Computed values

| compound | method | remark | result |
|---|---|---|---|
| non-crystalline (La$_{2}$O$_{3}$)$_{0.536}$(Ta$_{2}$O$_{5}$)$_{0.282}$(ZrO$_{2}$)$_{0.091}$(TeO$_{2}$)$_{0.091}$ | r2SCAN+rVV10 | a learned potential made the glass | harmonic c$_{V}$ at 500 K 0.364 kJ/(kg K); harmonic c$_{V}$ at 600 K 0.374 kJ/(kg K) |
| amorphous Si73Al15Sr12 oxide | r2SCAN+rVV10 | a learned potential made the glass | harmonic c$_{V}$ at 100 K 0.257 kJ/(kg K); harmonic c$_{V}$ at 150 K 0.393 kJ/(kg K); harmonic c$_{V}$ at 200 K 0.505 kJ/(kg K); harmonic c$_{V}$ at 250 K 0.598 kJ/(kg K); harmonic c$_{V}$ at room temperature 0.676 kJ/(kg K); harmonic c$_{V}$ at 400 K 0.794 kJ/(kg K) |
| non-crystalline Ge$_{44}$As$_{26}$Te$_{10}$Se$_{20}$ (at.%) | r2SCAN+rVV10 | a learned potential made the glass | harmonic c$_{V}$ at 100 K 0.214 kJ/(kg K); harmonic c$_{V}$ at 150 K 0.258 kJ/(kg K); harmonic c$_{V}$ at 200 K 0.279 kJ/(kg K); harmonic c$_{V}$ at 250 K 0.290 kJ/(kg K); harmonic c$_{V}$ at room temperature 0.296 kJ/(kg K); harmonic c$_{V}$ at 400 K 0.303 kJ/(kg K) |
| non-crystalline Al$_{0.54}$Ba$_{0.25}$Si$_{0.16}$Sr$_{0.05}$O$_{1.19}$N$_{0.16}$ | r2SCAN+rVV10 | a learned potential made the glass | harmonic c$_{V}$ at 100 K 0.211 kJ/(kg K); harmonic c$_{V}$ at 150 K 0.310 kJ/(kg K); harmonic c$_{V}$ at 200 K 0.391 kJ/(kg K); harmonic c$_{V}$ at 250 K 0.457 kJ/(kg K); harmonic c$_{V}$ at room temperature 0.510 kJ/(kg K); harmonic c$_{V}$ at 400 K 0.583 kJ/(kg K) |
| non-crystalline (In$_{2}$O$_{3}$)$_{0.852}$(SiO$_{2}$)$_{0.148}$ | r2SCAN+rVV10 | a learned potential made the glass | harmonic c$_{V}$ at 100 K 0.170 kJ/(kg K); harmonic c$_{V}$ at 150 K 0.244 kJ/(kg K); harmonic c$_{V}$ at 200 K 0.301 kJ/(kg K); harmonic c$_{V}$ at 250 K 0.342 kJ/(kg K); harmonic c$_{V}$ at room temperature 0.372 kJ/(kg K); harmonic c$_{V}$ at 400 K 0.410 kJ/(kg K) |
| amorphous As38Ge26Se36 | r2SCAN+rVV10 | a learned potential made the glass | harmonic c$_{V}$ at 100 K 0.219 kJ/(kg K); harmonic c$_{V}$ at 150 K 0.268 kJ/(kg K); harmonic c$_{V}$ at 200 K 0.291 kJ/(kg K); harmonic c$_{V}$ at 250 K 0.304 kJ/(kg K); harmonic c$_{V}$ at room temperature 0.311 kJ/(kg K); harmonic c$_{V}$ at 400 K 0.319 kJ/(kg K) |
| non-crystalline (HfO$_{2}$)$_{0.416}$(La$_{2}$O$_{3}$)$_{0.195}$(SiO$_{2}$)$_{0.286}$(Al$_{2}$O$_{3}$)$_{0.104}$ | r2SCAN+rVV10 | a learned potential made the glass | harmonic c$_{V}$ at 500 K 0.438 kJ/(kg K); harmonic c$_{V}$ at 600 K 0.455 kJ/(kg K) |
| non-crystalline ZnO–SnO$_{2}$ (58 mol% ZnO, 42 mol% SnO$_{2}$) | r2SCAN+rVV10 | a learned potential made the glass | harmonic c$_{V}$ at 100 K 0.190 kJ/(kg K); harmonic c$_{V}$ at 150 K 0.277 kJ/(kg K); harmonic c$_{V}$ at 200 K 0.343 kJ/(kg K); harmonic c$_{V}$ at 250 K 0.392 kJ/(kg K); harmonic c$_{V}$ at room temperature 0.427 kJ/(kg K); harmonic c$_{V}$ at 400 K 0.470 kJ/(kg K) |
| amorphous Ni46Co38B16 | r2SCAN meta-GGA | a learned potential made the glass | harmonic c$_{V}$ at 100 K 0.233 kJ/(kg K); harmonic c$_{V}$ at 150 K 0.322 kJ/(kg K); harmonic c$_{V}$ at 200 K 0.374 kJ/(kg K); harmonic c$_{V}$ at 250 K 0.406 kJ/(kg K); harmonic c$_{V}$ at room temperature 0.427 kJ/(kg K); harmonic c$_{V}$ at 400 K 0.451 kJ/(kg K) |
| non-crystalline (TiO$_{2}$)$_{0.45}$(BaO)$_{0.367}$(Nb$_{2}$O$_{5}$)$_{0.183}$ | r2SCAN+rVV10 | a learned potential made the glass | harmonic c$_{V}$ at 500 K 0.530 kJ/(kg K); harmonic c$_{V}$ at 600 K 0.548 kJ/(kg K) |
| non-crystalline Si$_{73}$N$_{27}$ (mass density 2.443 g cm⁻³) | r2SCAN+rVV10 | a learned potential made the glass | harmonic c$_{V}$ at 500 K 0.884 kJ/(kg K); harmonic c$_{V}$ at 600 K 0.922 kJ/(kg K) |
| non-crystalline (SnO$_{2}$)$_{0.788}$(In$_{2}$O$_{3}$)$_{0.158}$(Al$_{2}$O$_{3}$)$_{0.055}$ | r2SCAN+rVV10 | a learned potential made the glass | harmonic c$_{V}$ at 500 K 0.453 kJ/(kg K); harmonic c$_{V}$ at 600 K 0.468 kJ/(kg K) |
| non-crystalline C$_{58}$H$_{42}$ (mass density 1.526 g cm⁻³) | r2SCAN+rVV10 | a learned potential made the glass | harmonic c$_{V}$ at 100 K 0.312 kJ/(kg K); harmonic c$_{V}$ at 150 K 0.498 kJ/(kg K); harmonic c$_{V}$ at 200 K 0.684 kJ/(kg K); harmonic c$_{V}$ at 250 K 0.874 kJ/(kg K); harmonic c$_{V}$ at room temperature 1.06 kJ/(kg K); harmonic c$_{V}$ at 400 K 1.42 kJ/(kg K) |
| non-crystalline (In$_{2}$O$_{3}$)$_{0.459}$(Ga$_{2}$O$_{3}$)$_{0.321}$(ZnO)$_{0.165}$(Al$_{2}$O$_{3}$)$_{0.055}$ | r2SCAN+rVV10 | a learned potential made the glass | harmonic c$_{V}$ at 500 K 0.488 kJ/(kg K); harmonic c$_{V}$ at 600 K 0.503 kJ/(kg K) |
| amorphous Sn13Sb8Te79 | r2SCAN+rVV10 | a learned potential made the glass | harmonic c$_{V}$ at 100 K 0.171 kJ/(kg K); harmonic c$_{V}$ at 150 K 0.185 kJ/(kg K); harmonic c$_{V}$ at 200 K 0.190 kJ/(kg K); harmonic c$_{V}$ at 250 K 0.193 kJ/(kg K); harmonic c$_{V}$ at room temperature 0.194 kJ/(kg K); harmonic c$_{V}$ at 400 K 0.196 kJ/(kg K) |
| non-crystalline (La$_{2}$O$_{3}$)$_{0.183}$(TeO$_{2}$)$_{0.817}$ | r2SCAN+rVV10 | a learned potential made the glass | harmonic c$_{V}$ at 100 K 0.186 kJ/(kg K); harmonic c$_{V}$ at 150 K 0.250 kJ/(kg K); harmonic c$_{V}$ at 200 K 0.296 kJ/(kg K); harmonic c$_{V}$ at 250 K 0.329 kJ/(kg K); harmonic c$_{V}$ at room temperature 0.353 kJ/(kg K); harmonic c$_{V}$ at 400 K 0.385 kJ/(kg K) |
| non-crystalline Si$_{30}$N$_{14}$O$_{10}$H$_{46}$ (at.%, mass density 1.978 g cm⁻³) | r2SCAN+rVV10 | a learned potential made the glass | harmonic c$_{V}$ at 500 K 1.31 kJ/(kg K); harmonic c$_{V}$ at 600 K 1.43 kJ/(kg K) |
| non-crystalline (SiO$_{2}$)$_{0.684}$(Al$_{2}$O$_{3}$)$_{0.316}$ | r2SCAN+rVV10 | a learned potential made the glass | harmonic c$_{V}$ at 100 K 0.253 kJ/(kg K); harmonic c$_{V}$ at 150 K 0.413 kJ/(kg K); harmonic c$_{V}$ at 200 K 0.551 kJ/(kg K); harmonic c$_{V}$ at 250 K 0.666 kJ/(kg K); harmonic c$_{V}$ at room temperature 0.760 kJ/(kg K); harmonic c$_{V}$ at 400 K 0.899 kJ/(kg K) |
| non-crystalline (La$_{2}$O$_{3}$)$_{0.444}$(TiO$_{2}$)$_{0.37}$(ZrO$_{2}$)$_{0.148}$(Ta$_{2}$O$_{5}$)$_{0.037}$ | r2SCAN+rVV10 | a learned potential made the glass | harmonic c$_{V}$ at 100 K 0.179 kJ/(kg K); harmonic c$_{V}$ at 150 K 0.258 kJ/(kg K); harmonic c$_{V}$ at 200 K 0.316 kJ/(kg K); harmonic c$_{V}$ at 250 K 0.356 kJ/(kg K); harmonic c$_{V}$ at room temperature 0.384 kJ/(kg K); harmonic c$_{V}$ at 400 K 0.420 kJ/(kg K) |
| non-crystalline In$_{19}$Ge$_{13}$Se$_{68}$ (at.%) | r2SCAN+rVV10 | a learned potential made the glass | harmonic c$_{V}$ at 500 K 0.288 kJ/(kg K); harmonic c$_{V}$ at 600 K 0.290 kJ/(kg K) |
| a-Cu$_{67}$Co$_{22}$P$_{11}$ (at.%) | r2SCAN meta-GGA | a learned potential made the glass; the alloy has partly unmixed; some cells are partly ordered | harmonic c$_{V}$ at 100 K 0.252 kJ/(kg K); harmonic c$_{V}$ at 150 K 0.324 kJ/(kg K); harmonic c$_{V}$ at 200 K 0.361 kJ/(kg K); harmonic c$_{V}$ at 250 K 0.381 kJ/(kg K); harmonic c$_{V}$ at room temperature 0.393 kJ/(kg K); harmonic c$_{V}$ at 400 K 0.405 kJ/(kg K) |
| amorphous Al54Hf25La21 oxide | r2SCAN+rVV10 | a learned potential made the glass | harmonic c$_{V}$ at 100 K 0.156 kJ/(kg K); harmonic c$_{V}$ at 150 K 0.242 kJ/(kg K); harmonic c$_{V}$ at 200 K 0.312 kJ/(kg K); harmonic c$_{V}$ at 250 K 0.367 kJ/(kg K); harmonic c$_{V}$ at room temperature 0.409 kJ/(kg K); harmonic c$_{V}$ at 400 K 0.465 kJ/(kg K) |
| amorphous Hf61Ti39 oxide | r2SCAN+rVV10 | a learned potential made the glass | harmonic c$_{V}$ at 500 K 0.415 kJ/(kg K); harmonic c$_{V}$ at 600 K 0.430 kJ/(kg K) |
| non-crystalline Sb$_{50}$S$_{25}$Se$_{25}$ | r2SCAN+rVV10 | a learned potential made the glass | harmonic c$_{V}$ at 500 K 0.276 kJ/(kg K); harmonic c$_{V}$ at 600 K 0.278 kJ/(kg K) |